Simulation summary

Task: estimate the r2SCAN+rVV10 result for Ag2AlBS4 (I-4).
Answer: density ρ 4.30 g/cm3, energy above the convex hull of competing phases 17 meV/atom and cohesive energy per atom 4.20 eV/atom